Computed values

| Formula | Space group | Functional | Result |
|---|---|---|---|
| Cu2HfPd9 | P4/mmm, #123 | DFT-r2SCAN | stiffness matrix element C11 223 GPa; stiffness matrix element C12 153 GPa; stiffness matrix element C13 161 GPa; stiffness matrix element C33 216 GPa; stiffness matrix element C44 88.4 GPa; stiffness matrix element C66 77.6 GPa |
| MoPRh | Pnma, #62 | DFT-r2SCAN | stiffness matrix element C11 329 GPa; stiffness matrix element C12 181 GPa; stiffness matrix element C13 227 GPa; stiffness matrix element C22 402 GPa; stiffness matrix element C23 150 GPa; stiffness matrix element C33 449 GPa |